First-principles data

Q: What does DFT-r2SCAN give for tetragonal CaCdBi₂ in I4/mmm, No. 139?
A: The net magnetic moment μ is 0.0 Bohr magnetons per atom.

Q: What does DFT-r2SCAN give for orthorhombic VCoB in Pnma, No. 62?
A: The V/N is 9 Å³/atom.

Task: estimate the DFT-r2SCAN result for orthorhombic dirubidium sulfide in Pbcm, No. 57.
Answer: formation enthalpy -1.2 eV per atom
Experimentally, Rb2S (Fm-3m) has a formation enthalpy of -348.3 kJ/mol (298 K).

Task: estimate the DFT-r2SCAN result for Chevrel-phase TlMo₆S₈.
Answer: formation enthalpy -0.8 eV per atom

Q: What does r2SCAN+rVV10 give for orthorhombic CsGaS₂ in I222, No. 23?
A: The formation enthalpy is -1.2 eV per atom.

Task: estimate the DFT-HSE06 result for NaBeH₃ perovskite.
Answer: computed energy gap 1.8 eV

Task: estimate the DFT-r2SCAN result for KC2N3 in Cm.
Answer: formation enthalpy -0.2 eV per atom

Task: estimate the DFT-r2SCAN result for CaAl2Ge2 in P-3m1.
Answer: D_calc 3.69 g/cm3, ΔE vs. competing phases -118 meV per atom, cohesion energy 3.89 eV per atom and DOS at EF 0.05 per eV per atom

Q: What does DFT-r2SCAN give for TiNiAl in P-62m?
A: The formation enthalpy is -0.6 eV per atom.

Q: What does r2SCANh give for tetragonal Cd₂AlPN₄ in I4̄, No. 82?
A: The computed direct gap Eg^dir is 3.51 eV, the D_calc is 5.93 g/cm3 and the ΔE vs. competing phases is -34 meV per atom.

Task: estimate the DFT-HSE06 result for rhombohedral KInCr₂O₈ in R3̄, No. 148.
Answer: computed energy gap 4.1 eV

Task: estimate the DFT-PBE result for cubic aluminum orthoniobate in F4̄3m, No. 216.
Answer: D_calc 2.11 g/cm3, ΔE vs. competing phases 25 meV per atom and cohesion energy 6.62 eV per atom